Simulation summary

formula & system & theory & remark & lower bound on log10 of the ratio of uptake rates, W(110) to SiO2, at 150 °C & lower bound on log10 of the ratio of uptake rates, W(110) to SiO2, at 250 °C & lower bound on log10 of the ratio of uptake rates, W(110) to SiO2, at 350 °C & upper end of the range of log10(rate on W(110) / rate on SiO2) for uptake at 150 °C & upper end of the range of log10(rate on W(110) / rate on SiO2) for uptake at 250 °C & upper end of the range of log10(rate on W(110) / rate on SiO2) for uptake at 350 °C \\
\hline
pair of bare W(110) and, as its reference, amorphous SiO2 with 4.1 OH/nm² & initial uptake of HfCl4 after the inhibitor bis(dimethylamino)dimethylsilane (100 Pa; a full layer wherever it stays), gas-phase precursor at a pressure of 10 Pa & transition-state theory on optB88-vdW//r²SCAN+rVV10 (no better than guessing on published processes) & r2SCAN+rVV10 missed its lab check on sticking probabilities; first steps on ideal surfaces, not a film's selectivity; one patch of a glass that a learned potential made; the limits are for a further step that takes 1 s or no time; the slab has a lower form; this approach missed its lab check on selectivity; uptake on SiO2 is rough; uptake on W(110) is rough & -9.3 & -10.6 & -11.1 & -2.5 & -2.5 & -2.2 \\